Simulation summary

With r²SCAN on r²SCAN+rVV10 geometries, we obtain for a surface Pd atom (bonded to 9 Pd, and to N of the adsorbate; 0.1 Å above the adsorbate-free surface's top heavy atom; one of 2 alike) beside intact adsorbed SiMe2(NMe2)2 on clean (111) surface of palladium (adsorbed at a surface density of 0.95 × 10¹⁴ per cm²) a Bader effective charge of palladium in the ground state of 0.09 e and a final-state Bader charge of Pd, including the core-hole charge of 0.24 e.